Relaxed structures from a DFT study of F at the (11-23)[1-100] symmetric tilt grain boundary in hcp Ru

They can include metastable forms and reference structures, such as a clean host or a free molecule. Learned potentials proposed many of the starting structures, and made any amorphous part.

A slab (FRu155, net moment 1.7 μB), relaxed in r2SCAN with the first 21 atoms held:
156
Lattice="7.0255 -5.8839 0 7.0255 5.8839 0 0 0 37.92" pbc="T T F"
Ru 7.97 -4.627 17.519
Ru 5.629 1.257 17.519
Ru 10.313 1.257 17.519
Ru 7.13 -2.144 17.993
Ru 4.789 3.74 17.993
Ru 9.473 3.74 17.993
Ru 3.472 0.247 18.628
Ru 8.156 0.247 18.628
Ru 12.84 0.247 18.628
Ru 4.683 -3.158 19.201
Ru 9.366 -3.158 19.201
Ru 7.024 2.726 19.201
Ru 1.205 0.25 19.782
Ru 5.889 0.25 19.782
Ru 10.573 0.25 19.782
Ru 6.915 -2.14 20.409
Ru 4.573 3.744 20.409
Ru 9.257 3.744 20.409
Ru 6.074 -4.626 20.891
Ru 3.732 1.258 20.891
Ru 8.415 1.258 20.891
Ru 7.197 -2.757 6.49
Ru 4.855 3.127 6.49
Ru 9.539 3.127 6.49
Ru 3.278 -0.302 6.942
Ru 7.962 -0.302 6.942
Ru 12.645 -0.302 6.942
Ru 4.871 -3.678 7.36
Ru 9.555 -3.678 7.36
Ru 7.213 2.206 7.36
Ru 5.604 -1.213 7.78
Ru 10.288 -1.213 7.78
Ru 7.946 4.671 7.78
Ru 7.22 -4.616 8.256
Ru 4.878 1.268 8.256
Ru 9.562 1.268 8.256
Ru 3.307 -2.156 8.79
Ru 7.991 -2.156 8.79
Ru 5.649 3.727 8.79
Ru 2.5 0.327 9.254
Ru 7.184 0.327 9.254
Ru 11.868 0.327 9.254
Ru 5.635 -3.075 9.742
Ru 10.319 -3.075 9.742
Ru 7.977 2.809 9.742
Ru 4.867 -0.603 10.242
Ru 9.551 -0.603 10.242
Ru 7.209 5.281 10.242
Ru 7.973 -4.014 10.745
Ru 5.631 1.87 10.745
Ru 10.315 1.87 10.745
Ru 2.511 -1.544 11.229
Ru 7.195 -1.544 11.229
Ru 11.878 -1.544 11.229
Ru 3.299 0.928 11.701
Ru 7.983 0.928 11.701
Ru 12.666 0.928 11.701
Ru 4.856 -2.476 12.198
Ru 9.539 -2.476 12.198
Ru 7.198 3.408 12.198
Ru 0.956 0.013 12.697
Ru 5.64 0.013 12.697
Ru 10.324 0.012 12.697
Ru 7.192 -3.4 13.188
Ru 4.851 2.484 13.188
Ru 9.534 2.484 13.188
Ru 3.294 -0.926 13.671
Ru 7.978 -0.926 13.671
Ru 12.661 -0.926 13.671
Ru 2.52 1.545 14.162
Ru 7.204 1.546 14.162
Ru 11.887 1.545 14.162
Ru 5.639 -1.873 14.659
Ru 10.322 -1.873 14.659
Ru 7.981 4.011 14.659
Ru 7.189 -5.273 15.127
Ru 4.847 0.611 15.127
Ru 9.531 0.611 15.127
Ru 7.988 -2.779 15.607
Ru 5.646 3.105 15.607
Ru 10.33 3.105 15.607
Ru 2.513 -0.327 16.122
Ru 7.197 -0.327 16.122
Ru 11.88 -0.327 16.122
Ru 5.648 -3.753 16.641
Ru 3.305 2.131 16.642
Ru 7.989 2.132 16.642
Ru 4.848 -1.286 17.171
Ru 9.532 -1.286 17.17
Ru 7.19 4.598 17.17
Ru 4.512 -1.282 21.233
Ru 9.198 -1.284 21.237
Ru 6.855 4.6 21.233
Ru 8.397 -3.749 21.763
Ru 6.055 2.134 21.766
Ru 10.738 2.133 21.764
Ru 2.163 -0.324 22.285
Ru 6.849 -0.325 22.286
Ru 11.533 -0.326 22.284
Ru 6.06 -2.782 22.801
Ru 3.72 3.105 22.799
Ru 8.399 3.104 22.797
Ru 6.857 -5.27 23.285
Ru 4.515 0.609 23.287
Ru 9.197 0.609 23.281
Ru 3.723 -1.867 23.746
Ru 8.408 -1.871 23.747
Ru 6.065 4.018 23.744
Ru 2.161 1.547 24.237
Ru 6.843 1.552 24.241
Ru 11.526 1.556 24.234
Ru 1.381 -0.918 24.731
Ru 6.068 -0.913 24.736
Ru 10.754 -0.917 24.726
Ru 6.85 -3.388 25.221
Ru 4.512 2.48 25.226
Ru 9.194 2.488 25.217
Ru 3.723 0.001 25.724
Ru 8.404 0.007 25.716
Ru 13.091 0.005 25.721
Ru 4.511 -2.481 26.203
Ru 9.192 -2.476 26.201
Ru 6.846 3.407 26.218
Ru 1.386 0.929 26.686
Ru 6.066 0.932 26.704
Ru 10.748 0.934 26.679
Ru 2.152 -1.543 27.181
Ru 6.844 -1.532 27.19
Ru 11.524 -1.518 27.169
Ru 6.078 -3.988 27.688
Ru 3.74 1.881 27.674
Ru 8.403 1.874 27.663
Ru 4.514 -0.6 28.196
Ru 9.194 -0.605 28.16
Ru 6.846 5.288 28.168
Ru 3.709 -3.074 28.626
Ru 8.395 -3.078 28.656
Ru 6.075 2.802 28.677
Ru 2.191 0.339 29.112
Ru 11.545 0.315 29.131
Ru 6.814 0.344 29.186
Ru 6.102 -2.149 29.668
Ru 10.756 -2.125 29.657
Ru 8.42 3.729 29.675
Ru 6.819 -4.619 30.141
Ru 4.473 1.278 30.052
Ru 9.176 1.263 30.106
Ru 3.686 -1.26 30.542
Ru 8.463 -1.212 30.5
Ru 6.093 4.685 30.524
Ru 4.475 -3.688 30.933
Ru 9.169 -3.713 30.971
Ru 6.929 2.135 30.995
Ru 10.744 -0.277 31.436
Ru 1.407 -0.236 31.423
F 6.357 2.124 32.783

A slab (FRu155, net moment 0.2 μB), relaxed in r2SCAN with the first 21 atoms held:
156
Lattice="7.0255 -5.8839 0 7.0255 5.8839 0 0 0 37.92" pbc="T T F"
Ru 7.97 -4.627 17.519
Ru 5.629 1.257 17.519
Ru 10.313 1.257 17.519
Ru 7.13 -2.144 17.993
Ru 4.789 3.74 17.993
Ru 9.473 3.74 17.993
Ru 3.472 0.247 18.628
Ru 8.156 0.247 18.628
Ru 12.84 0.247 18.628
Ru 4.683 -3.158 19.201
Ru 9.366 -3.158 19.201
Ru 7.024 2.726 19.201
Ru 1.205 0.25 19.782
Ru 5.889 0.25 19.782
Ru 10.573 0.25 19.782
Ru 6.915 -2.14 20.409
Ru 4.573 3.744 20.409
Ru 9.257 3.744 20.409
Ru 6.074 -4.626 20.891
Ru 3.732 1.258 20.891
Ru 8.415 1.258 20.891
F 2.927 -1.266 5.064
Ru 7.199 -2.76 6.492
Ru 4.853 3.118 6.487
Ru 9.513 3.143 6.483
Ru 3.328 -0.305 6.886
Ru 7.967 -0.31 6.941
Ru 12.636 -0.304 6.944
Ru 4.875 -3.683 7.376
Ru 9.557 -3.681 7.37
Ru 7.232 2.21 7.361
Ru 5.62 -1.212 7.792
Ru 10.287 -1.224 7.776
Ru 7.934 4.685 7.809
Ru 4.863 1.242 8.244
Ru 9.568 1.268 8.231
Ru 7.215 -4.616 8.259
Ru 3.297 -2.156 8.786
Ru 7.984 -2.156 8.795
Ru 5.654 3.722 8.788
Ru 2.511 0.327 9.254
Ru 7.191 0.333 9.255
Ru 11.862 0.327 9.252
Ru 5.632 -3.074 9.745
Ru 10.32 -3.08 9.742
Ru 7.98 2.812 9.744
Ru 4.867 -0.6 10.243
Ru 7.208 5.283 10.244
Ru 9.549 -0.613 10.252
Ru 7.971 -4.008 10.749
Ru 5.633 1.871 10.746
Ru 10.314 1.868 10.737
Ru 2.513 -1.545 11.226
Ru 7.193 -1.545 11.23
Ru 11.879 -1.549 11.226
Ru 3.297 0.926 11.696
Ru 7.983 0.925 11.701
Ru 12.663 0.927 11.7
Ru 4.854 -2.476 12.2
Ru 9.54 -2.472 12.197
Ru 7.199 3.407 12.199
Ru 0.956 0.013 12.698
Ru 5.638 0.011 12.696
Ru 10.326 0.012 12.699
Ru 7.192 -3.4 13.189
Ru 4.851 2.482 13.187
Ru 9.534 2.485 13.186
Ru 3.293 -0.926 13.671
Ru 7.977 -0.925 13.673
Ru 12.661 -0.926 13.672
Ru 2.519 1.544 14.164
Ru 7.204 1.545 14.161
Ru 11.887 1.544 14.161
Ru 5.638 -1.873 14.659
Ru 10.322 -1.875 14.656
Ru 7.981 4.01 14.659
Ru 7.188 -5.272 15.127
Ru 4.847 0.612 15.127
Ru 9.53 0.611 15.128
Ru 7.988 -2.78 15.607
Ru 5.646 3.105 15.606
Ru 10.329 3.104 15.607
Ru 2.514 -0.327 16.122
Ru 7.196 -0.327 16.122
Ru 11.879 -0.327 16.122
Ru 5.647 -3.753 16.642
Ru 3.306 2.131 16.642
Ru 7.989 2.132 16.643
Ru 4.848 -1.287 17.17
Ru 9.532 -1.285 17.171
Ru 7.19 4.598 17.17
Ru 4.513 -1.283 21.234
Ru 9.198 -1.284 21.237
Ru 6.855 4.6 21.233
Ru 8.397 -3.749 21.763
Ru 6.055 2.134 21.766
Ru 10.739 2.133 21.764
Ru 2.163 -0.324 22.285
Ru 6.85 -0.325 22.286
Ru 11.533 -0.326 22.284
Ru 6.06 -2.782 22.801
Ru 3.72 3.104 22.799
Ru 8.4 3.105 22.797
Ru 6.856 -5.269 23.283
Ru 4.516 0.609 23.286
Ru 9.198 0.609 23.282
Ru 3.723 -1.867 23.745
Ru 8.409 -1.87 23.747
Ru 6.066 4.018 23.746
Ru 2.161 1.549 24.238
Ru 6.844 1.552 24.239
Ru 11.527 1.555 24.236
Ru 1.382 -0.916 24.729
Ru 6.069 -0.914 24.736
Ru 10.754 -0.916 24.729
Ru 6.851 -3.387 25.222
Ru 4.511 2.48 25.226
Ru 9.196 2.489 25.217
Ru 3.724 0.003 25.721
Ru 8.406 0.007 25.717
Ru 13.09 0.005 25.721
Ru 4.512 -2.479 26.202
Ru 9.193 -2.477 26.204
Ru 6.848 3.409 26.21
Ru 1.386 0.932 26.685
Ru 6.067 0.933 26.7
Ru 10.749 0.934 26.681
Ru 2.153 -1.542 27.177
Ru 6.845 -1.528 27.193
Ru 11.527 -1.526 27.175
Ru 6.08 -3.988 27.691
Ru 3.738 1.879 27.672
Ru 8.405 1.872 27.667
Ru 4.513 -0.601 28.193
Ru 9.194 -0.605 28.165
Ru 6.849 5.294 28.165
Ru 3.706 -3.073 28.628
Ru 8.398 -3.081 28.661
Ru 6.062 2.808 28.657
Ru 2.181 0.333 29.115
Ru 11.549 0.323 29.127
Ru 6.819 0.34 29.178
Ru 6.102 -2.142 29.667
Ru 10.754 -2.129 29.668
Ru 8.442 3.744 29.664
Ru 6.816 -4.614 30.144
Ru 4.492 1.282 30.065
Ru 9.174 1.263 30.116
Ru 3.692 -1.249 30.541
Ru 8.463 -1.21 30.504
Ru 6.08 4.678 30.541
Ru 4.475 -3.685 30.934
Ru 9.176 -3.72 30.977
Ru 6.869 2.196 30.955
Ru 1.391 -0.254 31.424
Ru 10.764 -0.273 31.434
